Computed values

Calculations on gaseous SnCl2(OH2) (name: aquadichlorotin) with CCSD(T)//ωB97X-D3(BJ) (remark: not checked against measurements) yield an IP_vert of 9.83 eV, an adiabatic ionization energy of 9.18 eV, an E(neutral) − E(anion) with both at the neutral equilibrium geometry of 0.29 eV, an adiabatic electron affinity (anion is a weakly bound complex of fragments) of 1.40 eV and an anion VDE (anion is a weakly bound complex of fragments) of 2.12 eV.
With r²SCAN-D4//ωB97X-D3(BJ), we obtain for gaseous TeH(CF3) (name: hydrido(trifluoromethyl)tellurium) (remark: not checked against measurements) an IP_vert of 9.26 eV, an adiabatic ionization energy of 9.08 eV, an adiabatic electron affinity E$_{ea}$ of 0.82 eV and an anion vertical detachment energy of 1.87 eV.
Calculations on gaseous HfCpH2 (name: (cyclopentadienyl)dihydridohafnium) with B2GP-PLYP-D3(BJ)//ωB97X-D3(BJ) (remark: not checked against measurements) yield an IP_vert of 6.61 eV, an adiabatic ionization energy of 6.32 eV and an E(neutral) − E(anion) with both at the neutral equilibrium geometry of 0.31 eV.
Calculations on gaseous CuF(vtms) (name: fluoro(vinyltrimethylsilane)copper) with B2GP-PLYP-D3(BJ)//ωB97X-D3(BJ) (remark: not checked against measurements; the double hybrid and the other functionals disagree) yield an IP_vert of 9.97 eV and an adiabatic ionisation energy to the rearranged cation of 9.51 eV.
Calculations on gaseous TiBr (name: titanium monobromide) with B2GP-PLYP-D3(BJ)//ωB97X-D3(BJ) yield an IP_vert of 6.96 eV.
With CCSD(T)//ωB97X-D3(BJ), we obtain for gaseous PtBr4 (name: platinum tetrabromide) (remark: not checked against measurements; a ground state's spin is unsure) an IP_vert of 9.87 eV, an adiabatic ionization energy of 9.57 eV, an E(neutral) − E(anion) with both at the neutral equilibrium geometry of 4.72 eV and an adiabatic electron affinity E$_{ea}$ of 4.85 eV.
With B2GP-PLYP-D3(BJ)//ωB97X-D3(BJ), we obtain for gaseous SiH(OMe) (name: hydrido(methoxo)silicon) (remark: not checked against measurements) an IP_vert of 8.86 eV, an adiabatic ionization energy of 8.28 eV, an E(neutral) − E(anion) with both at the neutral equilibrium geometry of 0.13 eV, an adiabatic electron affinity E$_{ea}$ of 0.32 eV and an anion vertical detachment energy of 0.47 eV.
With r²SCAN-D4//ωB97X-D3(BJ), we obtain for gaseous Mg(vinyl)2 (name: divinylmagnesium) (remark: not checked against measurements) an IP_vert of 8.34 eV, an adiabatic ionization energy of 8.13 eV, an adiabatic electron affinity E$_{ea}$ of 0.42 eV and an anion vertical detachment energy of 0.93 eV.
Calculations on gaseous SiMe2(OiPr) (name: isopropoxodimethylsilicon) with CCSD(T)//ωB97X-D3(BJ) (remark: not checked against measurements) yield an IP_vert of 7.08 eV, an adiabatic ionization energy of 5.85 eV, an E(neutral) − E(anion) with both at the neutral equilibrium geometry of 0.40 eV, an adiabatic electron affinity E$_{ea}$ of 1.04 eV and an anion vertical detachment energy of 1.68 eV.
With r²SCAN-D4//ωB97X-D3(BJ), we obtain for gaseous MoCp(allyl)(CO) (name: (allyl)(carbonyl)(cyclopentadienyl)molybdenum) (remark: not checked against measurements; a ground state's spin is unsure) an IP_vert of 6.85 eV, an adiabatic ionization energy of 6.27 eV, an E(neutral) − E(anion) with both at the neutral equilibrium geometry of 1.03 eV and an adiabatic electron affinity E$_{ea}$ of 1.40 eV.
With PBE0-D3(BJ)//ωB97X-D3(BJ), we obtain for gaseous PH2(NEtMe) (name: (ethylmethylamino)phosphine) (remark: not checked against measurements) an IP_vert of 8.39 eV and an adiabatic ionization energy of 7.57 eV.
Calculations on gaseous MoO(OH)2 (name: dihydroxooxomolybdenum) with CCSD(T)//ωB97X-D3(BJ) (remark: not checked against measurements; a ground state's spin is unsure) yield an IP_vert of 8.43 eV, an adiabatic ionization energy of 7.90 eV, an E(neutral) − E(anion) with both at the neutral equilibrium geometry of 1.05 eV and an adiabatic electron affinity E$_{ea}$ of 1.37 eV.
With CCSD(T)//ωB97X-D3(BJ), we obtain for gaseous GeH2Et2 (name: diethylgermane) (remark: not checked against measurements) an IP_vert of 10.04 eV and an adiabatic ionization energy of 9.11 eV.
With B2GP-PLYP-D3(BJ)//ωB97X-D3(BJ), we obtain for gaseous AgCl(N2) (name: chloro(dinitrogen)silver) (remark: not checked against measurements) an IP_vert of 9.78 eV, an adiabatic ionization energy of 9.72 eV, an adiabatic electron affinity (anion is a weakly bound complex of fragments) of 1.02 eV and an anion VDE (anion is a weakly bound complex of fragments) of 1.69 eV.
Calculations on gaseous VOCl2 (name: dichlorooxovanadium) with ωB97M-V//ωB97X-D3(BJ) (remark: not checked against measurements; unsure, as CCSD(T) disagrees) yield an IP_vert of 10.49 eV and an adiabatic ionization energy of 10.12 eV.
Calculations on gaseous Me2O (name: dimethyl ether) with CCSD(T)//ωB97X-D3(BJ) yield an IP_vert of 10.20 eV and an adiabatic ionization energy of 9.92 eV.
With r²SCAN-D4//ωB97X-D3(BJ), we obtain for gaseous Ru(CNMe) (name: (methyl isocyanide)ruthenium) (remark: not checked against measurements) an IP_vert of 6.54 eV, an adiabatic ionization energy of 6.52 eV, an E(neutral) − E(anion) with both at the neutral equilibrium geometry of 0.57 eV, an adiabatic electron affinity E$_{ea}$ of 1.01 eV and an anion vertical detachment energy of 1.09 eV.
With B2GP-PLYP-D3(BJ)//ωB97X-D3(BJ), we obtain for gaseous Ru(PMe3) (name: (trimethylphosphine)ruthenium) (remark: not checked against measurements; spin-contaminated) an IP_vert of 5.77 eV, an adiabatic ionization energy of 5.59 eV, an E(neutral) − E(anion) with both at the neutral equilibrium geometry of 0.37 eV and an adiabatic electron affinity E$_{ea}$ of 0.48 eV.
With r²SCAN-D4//ωB97X-D3(BJ), we obtain for gaseous Ga(SH) (name: (sulfanyl)gallium) (remark: not checked against measurements) an IP_vert of 8.85 eV, an adiabatic ionization energy of 8.84 eV, an E(neutral) − E(anion) with both at the neutral equilibrium geometry of 0.34 eV, an adiabatic electron affinity E$_{ea}$ of 0.42 eV and an anion vertical detachment energy of 0.47 eV.
With B2GP-PLYP-D3(BJ)//ωB97X-D3(BJ), we obtain for gaseous Fe(acac)2 (name: bis(acetylacetonato)iron) (remark: not checked against measurements) an IP_vert of 7.27 eV, an adiabatic ionization energy of 6.82 eV and an adiabatic electron affinity E$_{ea}$ of -0.06 eV.
Calculations on gaseous InMe(NMe2) (name: (dimethylamido)(methyl)indium) with r²SCAN-D4//ωB97X-D3(BJ) (remark: not checked against measurements) yield an IP_vert of 7.26 eV, an adiabatic ionization energy of 6.20 eV, an E(neutral) − E(anion) with both at the neutral equilibrium geometry of 1.06 eV, an adiabatic electron affinity E$_{ea}$ of 1.54 eV and an anion vertical detachment energy of 1.74 eV.
With B2GP-PLYP-D3(BJ)//ωB97X-D3(BJ), we obtain for gaseous IrMe(CO)4 (name: tetracarbonyl(methyl)iridium) (remark: not checked against measurements) an IP_vert of 9.02 eV, an adiabatic ionization energy of 8.11 eV, an adiabatic electron affinity E$_{ea}$ of 0.48 eV and an anion vertical detachment energy of 1.63 eV.
Calculations on gaseous IrHCl3 (name: trichlorohydridoiridium) with r²SCAN-D4//ωB97X-D3(BJ) (remark: not checked against measurements) yield an IP_vert of 9.17 eV, an adiabatic ionization energy of 8.95 eV, an E(neutral) − E(anion) with both at the neutral equilibrium geometry of 2.81 eV, an adiabatic electron affinity E$_{ea}$ of 3.14 eV and an anion vertical detachment energy of 3.35 eV.
With r²SCAN-D4//ωB97X-D3(BJ), we obtain for gaseous HfH2Cl (name: chlorodihydridohafnium) (remark: not checked against measurements) an IP_vert of 8.06 eV, an adiabatic ionization energy of 7.46 eV, an E(neutral) − E(anion) with both at the neutral equilibrium geometry of 0.78 eV, an adiabatic electron affinity E$_{ea}$ of 0.79 eV and an anion vertical detachment energy of 1.15 eV.
With ωB97M-V//ωB97X-D3(BJ), we obtain for gaseous HCl (name: hydrogen chloride) an IP_vert of 12.68 eV.
With ωB97M-V//ωB97X-D3(BJ), we obtain for gaseous CH2SH (name: sulfanylmethyl radical) (remark: not checked against measurements) an IP_vert of 7.60 eV and an anion vertical detachment energy of 1.28 eV.
With B2GP-PLYP-D3(BJ)//ωB97X-D3(BJ), we obtain for gaseous SiF(OH)3 (name: fluorotrihydroxysilane) (remark: not checked against measurements) an IP_vert of 12.39 eV and an adiabatic ionization energy of 11.46 eV.
With r²SCAN-D4//ωB97X-D3(BJ), we obtain for gaseous MoO2Cl2(NMe3) (name: dichlorodioxo(trimethylamine)molybdenum) (remark: not checked against measurements) an IP_vert of 9.97 eV, an IE_ad (cation made up of loosely associated fragments) of 7.91 eV, an E(neutral) − E(anion) with both at the neutral equilibrium geometry of 1.45 eV, an adiabatic electron affinity E$_{ea}$ of 2.06 eV and an anion vertical detachment energy of 2.29 eV.
Calculations on gaseous VO(OH)2 (name: dihydroxooxovanadium) with CCSD(T)//ωB97X-D3(BJ) (remark: not checked against measurements; a large triples correction) yield an IP_vert of 8.88 eV and an adiabatic ionization energy of 8.65 eV.
With ωB97M-V//ωB97X-D3(BJ), we obtain for gaseous FeI2(CO)2 (name: dicarbonyldiiodoiron) (remark: not checked against measurements; far from the other functionals; a ground state's spin is unsure) an IP_vert of 8.91 eV.
Calculations on gaseous HfCl4(C2H4) (name: tetrachloro(ethylene)hafnium) with ωB97M-V//ωB97X-D3(BJ) (remark: not checked against measurements) yield an IP_vert of 10.85 eV, an E(neutral) − E(anion) with both at the neutral equilibrium geometry of 0.75 eV, an adiabatic electron affinity E$_{ea}$ of 1.98 eV and an anion vertical detachment energy of 3.29 eV.
With PBE0-D3(BJ)//ωB97X-D3(BJ), we obtain for gaseous RuBr3 (name: ruthenium tribromide) (remark: not checked against measurements) an IP_vert of 9.04 eV, an E(neutral) − E(anion) with both at the neutral equilibrium geometry of 3.02 eV, an adiabatic electron affinity E$_{ea}$ of 3.65 eV and an anion vertical detachment energy of 3.97 eV.